DFT results

| Compound | Symmetry | Case | observed | Method | Result |
|---|---|---|---|---|---|
| manganese aluminum (MnAl) | P4/mmm, #123 | $\mathrm{Bi_{Mn}}$ defect, 25% Bi doping | - | HISS | D(E) averaged from about 0.4 eV below to about 0.4 eV above E$_F$ 0.361 states/eV per atom; spin polarisation in the vicinity of the Fermi level -22.27 %; net spin magnetisation per cell 11.63 μ_B; largest local magnetic moment (spin contribution) 4.148 μ_B |
| Sn2SbTe3Se | C2 | - | - | DFT-r2SCAN | D(E) averaged from about 0.4 eV below to about 0.4 eV above E$_F$ 0.344 states/eV per atom; mixing energy relative to Sn$_2$SbSe$_4$ and Sn$_2$SbTe$_4$ in the Fdd2 structure 15.35 meV per atom |
| GeNiZr$_4$ | I422, #97 | $\mathrm{Sb_{Ge}}$ defect, 1/4 substitution | - | AM05 | D(E) averaged from about 0.4 eV below to about 0.4 eV above E$_F$ 1.146 states/eV per atom |
| Au$_5$SbSi | P4/mmm, #123 | $\mathrm{v_{Sb}}$ (q = 0) defect, 28-atom supercell | - | r²SCAN-L | D(E) averaged from about 0.4 eV below to about 0.4 eV above E$_F$ 0.313 states/eV per atom |
| GeIr$_2$La | I4$_1$/amd, #141 | - | - | DFT-HSE06 | D(E) averaged from about 0.4 eV below to about 0.4 eV above E$_F$ 0.290 states/eV per atom |
| BiTi$_6$Zn | P-6m2, #187 | - | - | MN15-L | D(E) averaged from about 0.4 eV below to about 0.4 eV above E$_F$ 1.039 states/eV per atom |
| Mg$_4$NiZn | Fmmm, #69 | $\mathrm{Au_{Mg}}$ defect (site 2 of 2), 1/16 substitution | - | DFT-HSE06 | D(E) averaged from about 0.4 eV below to about 0.4 eV above E$_F$ 0.330 states/eV per atom |
| HfTi4S4Se6 | P3m1 | - | - | r²SCAN+D3(BJ)-ATM | D(E) averaged from about 0.4 eV below to about 0.4 eV above E$_F$ 0.288 states/eV per atom |
| HfN$_2$Sc$_2$ | R-3m, #166 | $\mathrm{Y_{Sc}}$ defect, 1/14 substitution | - | DFT-HSE06 | D(E) averaged from about 0.4 eV below to about 0.4 eV above E$_F$ 0.418 states/eV per atom |
| Ir2CuZn5 | I4/mmm | In substituting for Zn (next to 2 Cu, 4 Ir and 6 Zn), 1 in 20 | - | DFT-r2SCAN | D(E) averaged from about 0.4 eV below to about 0.4 eV above E$_F$ 0.346 states/eV per atom |
| Heusler Co$_2$GaMn | Fm-3m, #225 | - | ordered moment = 3 μB (L21, for Mn) | DFT-PBEsol | D(E) averaged from about 0.4 eV below to about 0.4 eV above E$_F$ 0.713 states/eV per atom; spin polarisation in the vicinity of the Fermi level 58.41 %; largest local magnetic moment (spin contribution) 2.574 μ_B |
| In$_2$S$_4$Sc | Imma, #74 | - | - | optB86b-vdW | D(E) averaged from about 0.4 eV below to about 0.4 eV above E$_F$ 0.412 states/eV per atom |
| Au$_{10}$CuPd | C2/m, #12 | - | - | WC | D(E) averaged from about 0.4 eV below to about 0.4 eV above E$_F$ 0.324 states/eV per atom |
| AgSb$_4$Sn$_5$ | Fmmm, #69 | - | - | BEEF-vdW | D(E) averaged from about 0.4 eV below to about 0.4 eV above E$_F$ 0.495 states/eV per atom |
| Ag$_3$SiTe$_4$ | I-42m, #121 | - | - | DFT (LDA) | D(E) averaged from about 0.4 eV below to about 0.4 eV above E$_F$ 0.496 states/eV per atom |
| tetragonal yttrium dicarbide | I4/mmm, #139 | $\mathrm{Mo_{Y}}$ defect, 1/16 substitution | - | DFT-r2SCAN | D(E) averaged from about 0.4 eV below to about 0.4 eV above E$_F$ 0.243 states/eV per atom |